CCl2N2Sr2 (space group C2/m)
functional: r2SCAN meta-GGA
root mean square displacement (RMSD) of N along the crystallographic a axis at 298 K: 0.094 angstrom
rms vibrational amplitude of N in the b direction at 298 K: 0.119 angstrom
u_rms of N along c at 298 K: 0.116 angstrom
root mean square displacement (RMSD) of Cl along the crystallographic a axis at 298 K: 0.109 angstrom
rms vibrational amplitude of Cl in the b direction at 298 K: 0.134 angstrom
u_rms of Cl along c at 298 K: 0.118 angstrom

OsPS (space group P21/c)
functional: r2SCAN meta-GGA
root mean square displacement (RMSD) of S along the crystallographic a axis at 298 K: 0.053 angstrom
rms vibrational amplitude of S in the b direction at 298 K: 0.052 angstrom
u_rms of S along c at 298 K: 0.052 angstrom

CaBe2N2 (space group I4/mcm)
functional: r2SCAN meta-GGA
u_rms of Ca along c at 298 K: 0.081 angstrom
rms vibrational amplitude of calcium in a direction perpendicular to c at 298 K: 0.082 angstrom
u_rms of Be along c at 298 K: 0.095 angstrom
rms vibrational amplitude of beryllium in a direction perpendicular to c at 298 K: 0.065 angstrom
u_rms of N along c at 298 K: 0.111 angstrom
rms vibrational amplitude of nitrogen in a direction perpendicular to c at 298 K: 0.063 angstrom

BaGe2Sr3 (space group Pmc2_1)
functional: r2SCAN meta-GGA
root mean square displacement (RMSD) of Ge along the crystallographic a axis at 298 K: 0.122 angstrom
rms vibrational amplitude of Ge in the b direction at 298 K: 0.118 angstrom
u_rms of Ge along c at 298 K: 0.126 angstrom